DFT results

| compound | theory | remark | result |
|---|---|---|---|
| amorphous Sn56Ga23In21 oxide | r²SCAN+rVV10 | a learned potential made the glass; this method failed its lab check; its conductivities tend to be low | thermal conductivity at 100 K from Allen-Feldman theory 0.424 W/mK; thermal conductivity at 150 K from Allen-Feldman theory 0.563 W/mK; thermal conductivity at 200 K from Allen-Feldman theory 0.662 W/mK; thermal conductivity at 250 K from Allen-Feldman theory 0.731 W/mK; thermal conductivity at 400 K from Allen-Feldman theory 0.841 W/mK; thermal conductivity at 500 K from Allen-Feldman theory 0.874 W/mK |
| amorphous Si75La11Mg8K6 oxide | r²SCAN+rVV10 | a learned potential made the glass; this method failed its lab check; its conductivities tend to be low | thermal conductivity at 600 K from Allen-Feldman theory 0.928 W/mK |
| IZO glass (Zn:In = 53:47) | r²SCAN+rVV10 | a learned potential made the glass; this method failed its lab check; its conductivities tend to be low | thermal conductivity at 100 K from Allen-Feldman theory 0.463 W/mK; thermal conductivity at 150 K from Allen-Feldman theory 0.595 W/mK; thermal conductivity at 200 K from Allen-Feldman theory 0.684 W/mK; thermal conductivity at 250 K from Allen-Feldman theory 0.743 W/mK; thermal conductivity at 400 K from Allen-Feldman theory 0.830 W/mK; thermal conductivity at 500 K from Allen-Feldman theory 0.855 W/mK |
| aluminum hafnium strontium oxide glass (Hf/(Al+Hf+Sr) = 0.4, Sr/(Al+Hf+Sr) = 0.05) | r²SCAN+rVV10 | a learned potential made the glass; this method failed its lab check; its conductivities tend to be low | thermal conductivity at 100 K from Allen-Feldman theory 0.373 W/mK; thermal conductivity at 150 K from Allen-Feldman theory 0.554 W/mK; thermal conductivity at 200 K from Allen-Feldman theory 0.696 W/mK; thermal conductivity at 250 K from Allen-Feldman theory 0.805 W/mK; thermal conductivity at 400 K from Allen-Feldman theory 0.989 W/mK; thermal conductivity at 500 K from Allen-Feldman theory 1.05 W/mK |
| S-Se-As glass (24 at.% Se and 7 at.% As, balance S) | r²SCAN+rVV10 | a learned potential made the glass; this method failed its lab check; its conductivities tend to be low | thermal conductivity at 600 K from Allen-Feldman theory 0.141 W/mK |
| IGTO glass (Sn:In:Ga = 48:30:22) | r²SCAN+rVV10 | a learned potential made the glass; this method failed its lab check; its conductivities tend to be low | thermal conductivity at 600 K from Allen-Feldman theory 0.914 W/mK |
| amorphous In50Sn28Al16Zn6 oxide | r²SCAN+rVV10 | a learned potential made the glass; this method failed its lab check; its conductivities tend to be low | thermal conductivity at 100 K from Allen-Feldman theory 0.424 W/mK; thermal conductivity at 150 K from Allen-Feldman theory 0.562 W/mK; thermal conductivity at 200 K from Allen-Feldman theory 0.660 W/mK; thermal conductivity at 250 K from Allen-Feldman theory 0.728 W/mK; thermal conductivity at 400 K from Allen-Feldman theory 0.834 W/mK; thermal conductivity at 500 K from Allen-Feldman theory 0.866 W/mK |
| silicon calcium oxide glass (Si0.92Ca0.08O1.92) | r²SCAN+rVV10 | a learned potential made the glass; this method failed its lab check; its conductivities tend to be low | thermal conductivity at 100 K from Allen-Feldman theory 0.485 W/mK; thermal conductivity at 150 K from Allen-Feldman theory 0.677 W/mK; thermal conductivity at 200 K from Allen-Feldman theory 0.811 W/mK; thermal conductivity at 250 K from Allen-Feldman theory 0.908 W/mK; thermal conductivity at 400 K from Allen-Feldman theory 1.08 W/mK; thermal conductivity at 500 K from Allen-Feldman theory 1.14 W/mK |